Computed values

formula & space group & case & theory & result \\
\hline
CdZn$_{5}$S$_{6}$ & P3m1, #156 & Ga on the Zn site (GaZn) (site 3 of 5), 1 in 15 & GGA-PBE & lattice parameter a 3.919 angstrom; lattice parameter c 19.32 angstrom; mean dopant–neighbour distance over the 4 closest atoms 2.495 angstrom; relative variation of the volume per atom 1.270 % \\
AgCrTe$_{2}$ & R3m, #160 & - & GGA-PBE & lattice parameter a 4.110 angstrom; lattice parameter c 21.73 angstrom; mass density 6.503 g/cm³; average nearest-neighbour interatomic distance 2.744 angstrom; shortest nearest-neighbor distance 2.715 angstrom \\
ordered Al$_{0.75}$Ga$_{0.25}$Sb$_{0.5}$As$_{0.5}$ & Fmm2, #42 & Ge on the Ga site (GeGa), 1 in 4 & GGA-PBE & lattice parameter a 8.450 angstrom; cell length b 8.538 angstrom; lattice parameter c 11.97 angstrom; mean dopant–neighbour distance over the 4 closest atoms 2.652 angstrom; relative variation of the volume per atom 0.695 % \\
GaAlO$_{3}$ & P$\bar{1}$, #2 & - & GGA-PBEsol & lattice parameter a 2.963 angstrom; cell length b 5.728 angstrom; lattice parameter c 6.191 angstrom \\